First-principles data

r2SCAN+rVV10 gives the reaction Si-N + H2 → Si-H + H-N of one molecule with one Si-N bond in amorphous Si40O40N18C10H14 cell representing SiOCN with 11 at.% H (at one 1.77 Å bond picked as typical, with the attacked Si bonded to 1 O, 2 N and 1 C, and the leaving N to 3 Si at angles of 107° and 122° to the bond, before the molecule comes) (remark: the glass is a bond-switching model) a Bader charge of the attacked Si of 3.03 e and a Bader charge of the leaving N of -2.31 e.

r2SCAN+rVV10 predicts that the reaction Si-H + H2 → Si-H + H2 of one molecule with one Si-H bond in a-Si:H with 10 at.% H (H12Si108 model) (at one 1.5 Å bond picked as typical, with the attacked Si bonded to H at 1.50, Si at 2.33, Si at 2.35 and Si at 2.48 Å, and the leaving H to 1 Si, in the product) (remark: a learned potential made the glass) has a Bader charge of the attacked Si of 0.61 e and a Bader charge of the molecule's attacking H of -0.62 e.

r2SCAN+rVV10 predicts that the reaction Si-N + HF → Si-F + H-N of one molecule with one Si-N bond in vitreous Si4O5N2 (at one 1.73 Å bond picked as typical, with the attacked Si bonded to 2 O and 2 N, and the leaving N to 3 Si at angles of 107° and 129° to the bond, with the molecule beside it, before it reacts) (remark: a learned potential made the glass) has a Bader charge of the attacked Si of 3.18 e, a Bader charge of the leaving N of -2.31 e, a Bader charge of the molecule's F of -0.78 e and a Bader charge of the transferred H of 0.74 e.

r2SCAN+rVV10 predicts that the reaction Si-CH3 + H2O → Si-OH + CH4 of one molecule with one Si-CH3 bond in a-SiC:H with 42 at.% H (modeled as Si40C44H60) (at one 1.88 Å bond picked as typical, with the attacked Si bonded to 1 H and 3 C, and the leaving C to 3 H and 1 Si at angles of 109°, 111° and 115° to the bond, before the molecule comes) (remark: the glass is a bond-switching model) has a Bader charge of the attacked Si of 2.74 e and a Bader charge of the leaving C of -0.74 e.

r2SCAN+rVV10 gives the reaction Si-CH3 + H2S → Si-SH + CH4 of one molecule with one Si-CH3 bond in hydrogenated amorphous silicon carbon nitride (SiCN:H) with 39 at.% H (model composition Si36N22C28H54) (prior to the molecule's approach to one 1.86 Å bond taken as typical, where the attacked silicon bonds to 2 N and 2 C and the departing carbon to 3 H and 1 Si, making angles of 110°, 111° and 112° with the bond) (remark: the glass is a bond-switching model) a Bader charge of the attacked Si of 2.98 e and a Bader charge of the leaving C of -0.79 e.

r2SCAN+rVV10 predicts that the reaction Si-CH3 + H2S → Si-SH + CH4 of one molecule with one Si-CH3 bond in methylated silica glass (SiCOH) with three Si atoms for every two methyl groups (simulation cell Si27C18O45H54) (transition-state geometry for breaking one typical 1.84 Å bond joining the target Si (neighbors: 3 O, 1 C) to the leaving C (neighbors: 3 H, 1 Si, angles to this bond 111°, 111° and 111°)) (remark: the glass is a bond-switching model) has a Bader charge of the attacked Si of 3.14 e, a Bader charge of the leaving C of -0.58 e, a Bader charge of the molecule's S of -0.47 e and a Bader charge of the transferred H of 0.17 e.

r2SCAN+rVV10 gives the reaction Si-O + HBr → Si-Br + H-O of one molecule with one Si-O bond in vitreous SiO2 (saddle-point geometry for one typical bond, originally r(Si–O) = 1.62 Å, θ(Si–O–Si) = 128°, CN(attacked Si) = 4 O, CN(leaving O) = 2 Si) (remark: a learned potential made the glass) a Bader charge of the attacked Si of 3.17 e, a Bader charge of the leaving O of -1.54 e, a Bader charge of the molecule's Br of -0.61 e and a Bader charge of the transferred H of 0.62 e.

r2SCAN+rVV10 predicts that the reaction Si-O + HCl → Si-Cl + H-O of one molecule with one Si-O bond in amorphous SiOC (9 at.% C, no H, modeled as Si42C10O64) (reactant complex at a single typical site: bond length 1.67 Å, Si under attack with 3 O and 1 C neighbors, departing O with 2 Si neighbors and a bond angle of 131°) (remark: the glass is a bond-switching model) has a Bader charge of the attacked Si of 3.09 e, a Bader charge of the leaving O of -1.62 e, a Bader charge of the molecule's Cl of -0.42 e and a Bader charge of the transferred H of 0.40 e.

r2SCAN+rVV10 gives the reaction Si-CH3 + H2O → Si-OH + CH4 of one molecule with one Si-CH3 bond in organosilicate glass (SiCOH) with one methyl group to three Si (modelled as Si30C10O55H30) (at one 1.83 Å bond picked as typical, with the attacked Si bonded to O at 1.61, O at 1.62, O at 1.64 and C at 1.83 Å, and the leaving C to 3 H and 1 Si at angles of 110°, 111° and 112° to the bond, at the transition state) (remark: the glass is a bond-switching model) a Bader charge of the attacked Si of 3.21 e, a Bader charge of the leaving C of -0.64 e, a Bader charge of the molecule's O of -1.34 e and a Bader charge of the transferred H of 0.49 e.

r2SCAN+rVV10 predicts that the reaction Si-OH + NH3 → Si-NH2 + H2O of one molecule with one Si-OH bond in amorphous SiO2 with one OH group to six Si (modelled as Si36O75H6) (at one 1.61 Å bond picked as typical, with the attacked Si bonded to 4 O, and the leaving O to 1 H and 1 Si at an angle of 125° to the bond, at the transition state) (remark: the glass is a bond-switching model) has a Bader charge of the attacked Si of 3.24 e, a Bader charge of the leaving O of -1.32 e, a Bader charge of the molecule's N of -1.53 e and a Bader charge of the transferred H of 0.57 e.

r2SCAN+rVV10 predicts that the reaction Si-O + H2 → Si-H + H-O of one molecule with one Si-O bond in fluorosilicate glass (SiOF) with 7% F (modelled as Si36F8O68) (at one 1.62 Å bond picked as typical, with the attacked Si bonded to 4 O, and the leaving O to 2 Si at an angle of 150° to the bond, with the molecule beside it, before it reacts) (remark: the glass is a bond-switching model) has a Bader charge of the attacked Si of 3.28 e, a Bader charge of the leaving O of -1.64 e, a Bader charge of the molecule's attacking H of 0.03 e and a Bader charge of the transferred H of -0.03 e.

r2SCAN+rVV10 gives the reaction Si-H + NH3 → Si-NH2 + H2 of one molecule with one Si-H bond in Si44N62H26 model of a-SiN:H with 20% hydrogen content (at one 1.46 Å bond picked as typical, with the attacked Si bonded to 1 H and 3 N, and the leaving H to 1 Si, with the molecule beside it, before it reacts) (remark: the glass is a bond-switching model) a Bader charge of the attacked Si of 2.92 e, a Bader charge of the leaving H of -0.64 e, a Bader charge of the molecule's N of -1.22 e and a Bader charge of the transferred H of 0.42 e.

r2SCAN+rVV10 gives the reaction Si-C + H2 → Si-H + H-C of one molecule with one Si-C bond in amorphous Si28B24N54C8H10 cell representing SiBCN with 8 at.% H (at one 1.82 Å bond picked for a low transition state, with the attacked Si bonded to 3 N and 1 C, and the leaving C to 1 B and 2 Si at angles of 106° and 133° to the bond, in the product) (remark: the glass is a bond-switching model; other bonds change too; the attacked bond doesn't fully break) a Bader charge of the attacked Si of 2.98 e, a Bader charge of the leaving C of -2.04 e, a Bader charge of the molecule's attacking H of -0.70 e and a Bader charge of the transferred H of 0.06 e.

r2SCAN+rVV10 predicts that the reaction Si-O + HF → Si-F + H-O of one molecule with one Si-O bond in amorphous SiOₓ with x = 1.5 (modelled as Si44O66) (at one 1.63 Å bond picked as typical, with the attacked Si bonded to 3 O and 1 Si, and the leaving O to 2 Si at an angle of 137° to the bond, before the molecule comes) (remark: the glass is a bond-switching model) has a Bader charge of the attacked Si of 2.35 e and a Bader charge of the leaving O of -1.64 e.

r2SCAN+rVV10 predicts that the reaction Si-O + HBr → Si-Br + H-O of one molecule with one Si-O bond in Si32P4O74 supercell representing PSG with Si/P = 8 (initial state with the molecule next to one representative site: d(Si–O) = 1.61 Å, ∠Si–O–Si = 162°, attacked Si neighbors 4 O, leaving O neighbors 2 Si) (remark: the glass is a bond-switching model) has a Bader charge of the attacked Si of 3.28 e, a Bader charge of the leaving O of -1.64 e, a Bader charge of the molecule's Br of -0.22 e and a Bader charge of the transferred H of 0.23 e.

r2SCAN+rVV10 gives the reaction Si-O + H2O → Si-OH + H-O of one molecule with one Si-O bond in amorphous Zn2SiO4 (at one 1.62 Å bond picked for a low transition state, with the attacked Si bonded to 4 O, and the leaving O to 1 Si and 2 Zn at angles of 95° and 142° to the bond, at the transition state) (remark: a learned potential made the glass; other bonds change too; the attacked bond doesn't fully break) a Bader charge of the attacked Si of 3.21 e, a Bader charge of the leaving O of -1.46 e, a Bader charge of the molecule's O of -1.33 e and a Bader charge of the transferred H of 0.66 e.